- Ga₂CdNa (space group #225): r2SCAN+D4 (remark: doubtful: the cell and its end members may not have kept one structure) mixing energy relative to NaCd₃ and NaGa₃ in the Fm3̄m structure 30.19 meV/atom